[DFT-r2SCAN] Sr₈Zn₂In (space group C2/m): magnetic moment = 0.1 Bohr magnetons per atom
[r²SCAN+U] Rb₃AgPu₂O₉ (space group P-3m1): magnetic moment = 0.0 Bohr magnetons per atom
[DFT-r2SCAN] Sc₂ZrCo₃ (space group P-3m1): magnetic moment = 0.2 Bohr magnetons per atom
[DFT-r2SCAN] Ta₂Mn₂Ir₂GaAl (space group P-4m2): magnetic moment = 0.0 Bohr magnetons per atom
[r²SCAN+rVV10] Li3Cr2UTe6 (space group C2/m): magnetic moment = 0.8 Bohr magnetons per atom
[DFT-r2SCAN] Pd₃Pt₂Ag (space group P4/mmm): magnetic moment = 0.2 Bohr magnetons per atom
[r²SCAN+U] AgCuPu₂O₈ (space group P-1): magnetic moment = 0.0 Bohr magnetons per atom
[r²SCAN+rVV10] Cs3Ce3MnS8 (space group R-3m): magnetic moment = 0.4 Bohr magnetons per atom
[DFT-r2SCAN] CeVOSe2 (space group C2/m): magnetic moment = 0.6 Bohr magnetons per atom
[r²SCAN+U] BaMg₃₀NiO₃₂ (space group P4/mmm): magnetic moment = 0.0 Bohr magnetons per atom
[DFT-r2SCAN] Ba₃LuPd₂O₉ (space group P6₃/mmc): magnetic moment = 0.1 Bohr magnetons per atom
[DFT-r2SCAN] CrV2Te4 (space group Cm): magnetic moment = 1.1 Bohr magnetons per atom
[DFT-r2SCAN] Zr₂Mn₃Al (space group P6₃/mmc): magnetic moment = 0.0 Bohr magnetons per atom
[DFT-r2SCAN] hexagonal Gd₂Co₇: magnetic moment = 0.5 Bohr magnetons per atom [observed: Gd2Co7 (phase not stated): saturation moment per atom = 0.267 μB]
[DFT-r2SCAN] Yb₄Si₂O₇S₃ (space group I4₁/amd): magnetic moment = 0.2 Bohr magnetons per atom
[DFT-r2SCAN] VMoPt₆ (space group C2/m): magnetic moment = 0.0 Bohr magnetons per atom
[DFT-r2SCAN] CrMn₆Al₅ (space group Cmmm): magnetic moment = 0.0 Bohr magnetons per atom
[r²SCAN+rVV10] TlBaPuCl6 (space group P-31c): magnetic moment = 0.6 Bohr magnetons per atom
[DFT-r2SCAN] FeIrAl2 (space group Fm-3m): magnetic moment = 0.0 Bohr magnetons per atom
[r²SCAN+U] FeTi₄(PO₄)₆ (space group C2): magnetic moment = 0.1 Bohr magnetons per atom
[DFT-r2SCAN] Ta₂Co₂Pd (space group P4/mbm): magnetic moment = 0.0 Bohr magnetons per atom
[DFT-r2SCAN] SrIrO3 (space group P63/mmc): magnetic moment = 0.0 Bohr magnetons per atom
[DFT-r2SCAN] SrCu2AlS4 (space group I-42m): magnetic moment = 0.0 Bohr magnetons per atom
[DFT-r2SCAN] YNiIrSi₂ (space group I-4m2): magnetic moment = 0.0 Bohr magnetons per atom
[DFT-r2SCAN] Nb₆Cr₅Al (space group Immm): magnetic moment = 0.1 Bohr magnetons per atom
[DFT-r2SCAN] NiPt₈Ga₂ (space group C2/m): magnetic moment = 0.1 Bohr magnetons per atom
[DFT-r2SCAN] Zr₃Fe₇B₂ (space group R-3m): magnetic moment = 0.0 Bohr magnetons per atom
[r²SCAN+U] MnVCl₄ (space group Imma): magnetic moment = 0.0 Bohr magnetons per atom
[DFT-r2SCAN] MgNi₉Sb₂ (space group P4/mmm): magnetic moment = 0.1 Bohr magnetons per atom
[DFT-r2SCAN] BaCd2F7 (space group I4/mmm): magnetic moment = 0.1 Bohr magnetons per atom
[r²SCAN+U+rVV10] RbCoFeCl₆ (space group C2): magnetic moment = 0.9 Bohr magnetons per atom
[DFT-r2SCAN] Ba2FeScAsO3 (space group P4/nmm): magnetic moment = 0.0 Bohr magnetons per atom